Computed values

A neutral scandium-on-indium antisite in YScInN3 (Imm2) (30-atom cell, from the pure elements) was studied in DFT (PBE) (remark: doubtful: it includes the strain energy of another functional's geometry), where its formation energy equals -4.70 eV.
A neutral platinum-on-aluminum antisite (13-fold site) in Pt3Zn3Al2 (Pm) (32-atom cell) was studied in DFT (PBEsol), where its density of states within about 0.4 eV of the Fermi energy equals 0.318 states/eV per atom.
V2CN (P4/mmm) was studied in r2SCAN meta-GGA, where its lattice parameter a equals 2.913 Å and its cell parameter along the c axis equals 4.136 Å.
Within WC, Ga4PbSi (R3m) is found to have a density of states within about 0.4 eV of the Fermi energy of 0.419 states/eV per atom.